Calculated properties

formula; case; method; potential energy change at 10.14 fs [eV]; potential energy change at 22.52 fs [eV]; potential energy change at 38.04 fs [eV]; potential energy change at 58.66 fs [eV]; potential energy change at 82.51 fs [eV]
Si(100)-(2×1), with one Cl on each dimer atom; recoil ejection of Cl from the surface, kick along the outward normal to the Cl atom, which has 1 Cl-Si bond to the surface and is outermost, 1.18 nm² cell at 0 K, one trajectory after a recoil of 5.107 eV; r2SCAN molecular dynamics; 0.96; 2.16; 3.20; 4.00; 4.24